According to HSE06, the (010) surface of La3ScO6 [Amm2] (9.3 Å film) has a VBM depth below vacuum of 5.38 eV.
At the r²SCAN level, the (010) surface of Ag2SiTe3 [P21/c] (10.9 Å film) shows a VBM depth below vacuum of 5.22 eV.
According to r²SCAN, a (001) slab of indium tin oxide (In₂SnO₅) [Cmcm, No. 63] (15.7 Å thick film) has a VBM depth below vacuum of 6.90 eV.
At the HSE06 level, a (010) slab of ordered Mg₀.₂₅Cd₀.₇₅S₀.₅Te₀.₅ [Cm, No. 8] (4.3 Å thick film) shows a VBM depth below vacuum of 6.34 eV.
At the LDA level, a (112̄0) slab of ordered In₀.₂Ga₀.₈P [R3m, No. 160] (7.8 Å thick film) shows a VBM depth below vacuum of 5.50 eV.
According to HSE12, a (100) slab of ordered Mg₀.₄Zn₀.₆S₀.₈Se₀.₂ [I4̄m2, No. 119] (3.9 Å thick film) has a VBM depth below vacuum of 7.04 eV.
According to MGGAC, a sheet of HfS2 [R-3m] (2 layers) has a VBM depth below vacuum of 7.11 eV.
According to PBEsol, the (100) surface of Cd3SnSe4 [I-42m] (6.2 Å film) has a VBM depth below vacuum of 5.68 eV.
At the PBEsol level, a (112̄0) slab of As2 In5 N2 P1 [R3m, No. 160] (3.9 Å thick film) shows a VBM depth below vacuum of 5.28 eV.
According to HSE06, a thin film exposing the (010) face of magnesium cadmium mercury sulfide (MgCdHgS₃) (~8 Å thick ({100} of the parent tetragonal lattice)) has a VBM depth below vacuum of 6.50 eV.
At the r²SCAN level, the (100) surface of HfVO4 [C2/m] (18.1 Å film) shows a VBM depth below vacuum of 5.16 eV.
At the HSE06 level, a (110) slab of ordered FrBr₀.₄I₀.₆ [C2/m, No. 12] (20.3 Å thick film) shows a VBM depth below vacuum of 5.80 eV.
According to LDA, the (100) surface of Pb3S2Se [Immm] (8.4 Å film) has a VBM depth below vacuum of 4.82 eV.
According to HSEsol, a (101) slab of barium magnesium bismuth hydride (BaMgBiH) [P4/nmm, No. 129] (8.4 Å thick film) has a VBM depth below vacuum of 4.61 eV.
At the mBEEF level, the (100) surface of Pb2Cd2SnSe5 [R-3m] (10.7 Å film) shows a VBM depth below vacuum of 4.65 eV.
At the PBEsol level, a (112̄0) slab of cesium lead fluoride (Cs₂PbF₆) [P3̄m1, No. 164] (6.4 Å thick film) shows a VBM depth below vacuum of 7.94 eV.
According to r²SCAN+rVV10, a (010) slab of Cs2 Ge3 Te5 [C2/m, No. 12] (4.3 Å thick film) has a VBM depth below vacuum of 4.39 eV.
At the r²SCAN level, a (100) slab of AgCuS (silver copper sulfide) [Pnma, No. 62] (4.0 Å thick film) shows a VBM depth below vacuum of 3.35 eV.
According to mBEEF, V_{Se}⁰ (next to 1 In and 2 Sb) in a sheet of In1 Sb1 Se3 (supercell of 20 atoms) has a VBM depth below vacuum of 5.15 eV.
At the r²SCAN level, a (112̄0) slab of intermetallic Li₄SrBi₂ [R3̄m, No. 166] (7.2 Å thick film) shows a VBM depth below vacuum of 4.05 eV.
According to MS0, a (100) slab of ordered Mg₀.₂Cd₀.₂Zn₀.₆Te [Imm2, No. 44] (8.8 Å thick film) has a VBM depth below vacuum of 5.44 eV.
According to HSE06, a (110) slab of B1 C3 Sc3 [P4/mmm, No. 123] (4.7 Å thick film) has a VBM depth below vacuum of 3.77 eV.
At the HSEsol level, a (100) slab of ordered FrBr₀.₈I₀.₂ [Immm, No. 71] (7.9 Å thick film) shows a VBM depth below vacuum of 5.76 eV.
According to PBEsol, the (11-20) surface of La2PdNiSb2 [P-6m2] (6.7 Å film) has a VBM depth below vacuum of 3.80 eV.
At the vdW-DF3-opt1 level, a (100) slab of Ga1 N1 O2 Zn2 [Cmc2₁, No. 36] (14.4 Å thick film) shows a VBM depth below vacuum of 5.81 eV.
According to PBEsol, a (010) film of YAlO3 (about 11 Å thick (on the ordered crystal's own axes)) has a VBM depth below vacuum of 6.18 eV.
According to AM05, the (010) surface of Cs2K2OsO4 [C2/m] (6.4 Å film) has a VBM depth below vacuum of 0.67 eV.
According to r²SCAN, a sheet of VPO5 has a VBM depth below vacuum of 8.04 eV.
According to r²SCAN, a (100) slab of Ge1 O8 Sn2 Zn2 [C2/m, No. 12] (15.6 Å thick film) has a VBM depth below vacuum of 7.56 eV.
According to mBEEF, a (110) slab of ordered Cs₀.₂Rb₀.₈Br [I4/mmm, No. 139] (10.4 Å thick film) has a VBM depth below vacuum of 6.21 eV.
At the r²SCAN level, a (110) slab of pyrite-type magnesium ditelluride [Pa3̄, No. 205] (5.0 Å thick film) shows a VBM depth below vacuum of 5.22 eV.
According to HSE06+D3, an atomically thin sheet of ordered HfS₀.₂Se₁.₆Te₀.₂ [Cm, No. 8] (1 ML) has a VBM depth below vacuum of 5.94 eV.